First-principles data

[HSE06 on r2SCAN+rVV10 geometries] unsupported 8-cation-layer (011) slab cleaved from ferroelectric o-ZrO2 (Pca21), polar axis: c, biaxial strain: -3%, adsorbates: none (remark: not checked against measurements): energy of the corresponding bulk at the same strain with respect to unstrained monoclinic (P21/c) bulk = 129.7 meV per cation